Computed values

According to ωB97M-V//PBE0-D3(BJ), the gas-phase reaction CoCp2 + HF → CoCpF + CpH (remark: not checked against measurements; unsure, as CCSD(T) disagrees; a ground state's spin is unsure) has a ΔH_rxn at 298 K of 46.6 kJ/mol, a Gibbs free energy change of the reaction at 298 K and 1 bar of 30 kJ/mol, a Gibbs free energy change of the reaction at 500 K and 1 bar of 20 kJ/mol and a Gibbs free energy change of the reaction at 700 K and 1 bar of 10 kJ/mol.

According to r²SCAN-D4//PBE0-D3(BJ), the gas-phase reaction Al(iPr-amd)Cl2 → AlHCl2 + CH3CH(CH3)NC(CH3)NC(CH3)CH3 (iPr-amd: N,N'-diisopropylacetamidinate) (remark: not checked against measurements) has a ΔrH(298 K) of 314.2 kJ/mol.

According to ωB97M-V//PBE0-D3(BJ), the gas-phase reaction SiH3I → SiH2I + H (remark: not checked against measurements) has a ΔrH(298 K) of 377.5 kJ/mol.

At the ωB97M-V//ωB97X-D3(BJ) level, the bimolecular oxidative-addition reaction between W(CO)₅(g) and SiH₂Cl₂(g) producing WH(SiHCl₂)(CO)₅(g) (remark: this method missed its lab check on transition metals' reaction enthalpies; the bond is only partly broken in the product) shows a ΔrH(298 K) of -104.2 kJ/mol, a Gibbs free energy of the products relative to the reactants at 100 °C and 1 bar of -41.1 kJ/mol, a Gibbs free energy of the products relative to the reactants at 200 °C and 1 bar of -23.2 kJ/mol, a Gibbs free energy of the products relative to the reactants at 300 °C and 1 bar of -5.4 kJ/mol and a Gibbs free energy of the products relative to the reactants at 400 °C and 1 bar of 12.4 kJ/mol.

According to CCSD(T)//PBE0-D3(BJ), the gas-phase reaction SnH3(OtBu) → SnH2 + tBuOH (remark: not checked against measurements) has a ΔH_rxn at 298 K of 88.8 kJ/mol.

At the ωB97M-V//ωB97X-D3(BJ) level, the gas-phase oxidative addition CuI + HCl → CuHClI (remark: this method missed its lab check on transition metals' reaction enthalpies; a species has a lower, rearranged form; the path may end in a higher isomer of the product; a species is a high-lying triplet, not what would really form) shows a ΔrH(298 K) of 156.7 kJ/mol, a Gibbs free energy of the products relative to the reactants at 100 °C and 1 bar of 196.1 kJ/mol, a Gibbs free energy of the products relative to the reactants at 200 °C and 1 bar of 206.6 kJ/mol, a Gibbs free energy of the products relative to the reactants at 300 °C and 1 bar of 217.1 kJ/mol and a Gibbs free energy of the products relative to the reactants at 400 °C and 1 bar of 227.5 kJ/mol.

According to r²SCAN+rVV10//PBE0-D3(BJ), the gas-phase reaction SiH3OH → SiHOH + H2 (remark: not checked against measurements) has a ΔrH(298 K) of 198.8 kJ/mol.

At the PBE0-D3(BJ)//ωB97X-D3(BJ) level, the gas-phase oxidative addition of HCl to Rh(Me-amd)(CO)₂ to give RhH(Me-amd)Cl(CO)₂ (Me-amd: N,N'-dimethylacetamidinate) (remark: the same calculation in ωB97M-V missed its lab check on transition metals' reaction enthalpies; a species has a lower, rearranged form; the path may end in a higher isomer of the product) shows a ΔrH(298 K) of -16.1 kJ/mol.

At the PBE0-D3(BJ)//ωB97X-D3(BJ) level, the gas-phase ligand exchange Al(CH3CH(CH3)O)(CH3)2 + AlH3 → AlH(CH3CH(CH3)O)(CH3) + AlH2(CH3) (remark: not checked against measurements) shows a ΔrH(298 K) of -0.2 kJ/mol.

At the optB88-vdW//PBE0-D3(BJ) level, the gas-phase reaction CH3CH(CH3)CH(CH3)CH3 → CH3CH(CH3)CHCH3 + CH3 (remark: not checked against measurements) shows a ΔrH(298 K) of 344.5 kJ/mol.

At the PBE0-D3(BJ) level, the gas-phase reaction ZrCl3(NHMe) → ZrHCl3 + HN=CH2 (remark: not checked against measurements) shows a ΔH_rxn at 298 K of 251.6 kJ/mol and a reaction entropy ΔSr (298 K, 1 bar) of 150 J/(mol K).

According to PBE0-D3(BJ)//ωB97X-D3(BJ), the bimolecular oxidative-addition reaction between RhH(CO)₃(g) and H₂(g) producing RhH₃(CO)₃(g) (remark: the same calculation in ωB97M-V missed its lab check on transition metals' reaction enthalpies) has a ΔrH(298 K) of -17.3 kJ/mol.

According to PW6B95-D3(BJ)//ωB97X-D3(BJ), the gas-phase protolysis Rh(acac)(cod) + HCOOH → Rh(HCOO)(cod) + Hacac (Hacac: acetylacetone (enol), acac: acetylacetonate, cod: 1,5-cyclooctadiene) (remark: the same calculation in ωB97M-V missed its lab check on transition metals' reaction enthalpies) has a ΔrH(298 K) of 37.9 kJ/mol.

At the r²SCAN-D4//ωB97X-D3(BJ) level, the gas-phase silylation Ru(C2H5)Cp(CO)2 + SiH4 → Ru(SiH3)Cp(CO)2 + C2H6 (remark: not checked against measurements) shows a ΔrH(298 K) of -121.7 kJ/mol.

At the optB88-vdW//PBE0-D3(BJ) level, the gas-phase reaction Al(C2H5)2I → AlH(C2H5)I + C2H4 (remark: the same calculation in ωB97M-V missed its lab check) shows a ΔrH(298 K) of 115.5 kJ/mol.

According to PBE0-D3(BJ), the gas-phase reaction GaH2(SiMe3) → GaH + SiHMe3 (remark: not checked against measurements) has a ΔH_rxn at 298 K of 71.3 kJ/mol and a reaction entropy ΔSr (298 K, 1 bar) of 116 J/(mol K).

At the ωB97M(2)//PBE0-D3(BJ) level, the gas-phase reaction SiI3N(C(CH3)(NCH3))(CH3) → SiI2N(C(CH3)(NCH3))(CH3) + I shows a ΔrH(298 K) of 277.8 kJ/mol.

At the r²SCAN-D4//ωB97X-D3(BJ) level, the gas-phase silylation ZnCl2 + Si2H6 → Zn(SiH3)Cl + SiH3Cl (remark: not checked against measurements) shows a ΔrH(298 K) of -4.1 kJ/mol.

At the ωB97M-V//PBE0-D3(BJ) level, the gas-phase reaction cyclo[C(CH2CH3)CH2CH2CH2CH2CH] → cyclo[C(CH2CH3)CHCH2CH2CHCH] + H2 (remark: not checked against measurements) shows a ΔrH(298 K) of 118.3 kJ/mol.

According to PBE0-D3(BJ)//ωB97X-D3(BJ), the gas-phase silylation reaction MoO₂I₂ + Si₂H₆ → MoO₂(SiH₃)I + SiH₃I (remark: not checked against measurements; a species has a lower, rearranged form) has a ΔrH(298 K) of 41.8 kJ/mol.

At the PBE0-D3(BJ)//ωB97X-D3(BJ) level, the ligand-exchange pathway from SiH₃N(CH₃)₂ + AlCl₃ to SiH₂ClN(CH₃)₂ + AlHCl₂ in the gas phase (remark: not checked against measurements) shows a ΔrH(298 K) of 30.3 kJ/mol.

According to PBE0-D3(BJ), the gas-phase reaction Al(N(CH3)2)(C2H5)2 → AlH(C2H5)2 + CH3NCH2 (remark: not checked against measurements) has a ΔrH(298 K) of 194.4 kJ/mol and a reaction entropy ΔS at T = 298 K and p = 1 bar of 171 J/(mol K).

At the PBE0-D3(BJ)//ωB97X-D3(BJ) level, the gas-phase reaction Hf(N(CH3)2)3Cp + Si(NH2)4 → Hf(NHSi(NH2)3)(N(CH3)2)3 + CpH (second reactant: a molecular model of an amino group; surface modeled: silicon nitride) (remark: not checked against measurements; the new group bends back onto the metal, which a surface may not allow) shows a ΔrH(298 K) of 36.1 kJ/mol.

At the r²SCAN-D4//ωB97X-D3(BJ) level, the bimolecular gas-phase abstraction step Cl + Al(CH₃)₃ → Al(CH₂)(CH₃)₂ + HCl shows a ΔrH(298 K) of -34.0 kJ/mol.